DFT results

1. Al<sub>3</sub>GaSc<sub>2</sub>N<sub>6</sub> (Cm), neutral Sc vacancy (V<sub>Sc</sub>) (site 1 of 2), 36-atom cell: DFT-PBEsol average outward breathing displacement of the defect's nearest neighbours 0.039 Å, maximum atomic displacement in the host lattice 0.208 Å
2. Mo<sub>2</sub>W (I4/mmm), (110) surface, 8.9 Å film: DFT-PBEsol electronic DOS in a window of about ±0.2 eV centered on the Fermi energy 0.837 states/eV per atom
3. SnZrSSe<sub>3</sub> (Cm), isolated sheet, 2 layers: DFT (LDA) effective mass of electrons 0.59 m_0
4. GaIn<sub>3</sub>N<sub>3</sub>As (Pm): DFT-PBEsol electronic DOS in a window of about ±0.4 eV centered on the Fermi energy 0.116 states/eV per atom
5. hafnium(IV) silicate (Cmmm), (010) surface, 6.5 Å film: BLYP electron affinity (EA) 4.9 eV
6. ZnWO4 (P2/c), (001) surface, 7.5 Å film: DFT-PBEsol IP 7.6 eV
7. rock-salt yttrium monoantimonide (Fm-3m), (001) surface, 15.5 Å film: revPBE electronic DOS in a window of about ±0.2 eV centered on the Fermi energy 0.118 states/eV per atom
8. CoPdSi<sub>4</sub> (P4/mmm), Au on the Pd site (Au<sub>Pd</sub>), 1 in 4: DFT-PBEsol electronic DOS in a window of about ±0.4 eV centered on the Fermi energy 0.236 states/eV per atom
9. HfMgB<sub>4</sub> (Pmmm): DFT-r2SCAN lattice constant a 3.119 Å, b 3.477 Å, c 5.367 Å
10. B2 FeCo, (110) surface, 7.9 Å film: DFT-PBE electronic DOS in a window of about ±0.2 eV centered on the Fermi energy 0.637 states/eV per atom, spin polarization around the Fermi energy -54.37 %, maximum spin magnetic moment on a single atom 2.918 μ_B
11. orthorhombic SnAg<sub>3</sub>, (100) surface, 7.3 Å film: PET-MAD-S 1.6 (machine-learned potential) E<sub>surf</sub> 0.7 J/m²
12. In<sub>2</sub>Sc<sub>5</sub>YN<sub>8</sub> (R3m), Si on the N site (Si<sub>N</sub>) (site 7 of 8), 1 in 24: SevenNet-0+D3(BJ) (machine-learned potential) substitution energy 4.2 eV